Computed values

Calculations on a tetragonal B$_5$N$_4$P(100) slab in I-4, tetragonal (slab thickness = 9.0 Å) with PET-OMAD-S (machine-learned potential) yield a surface energy of 3.0 J/m2.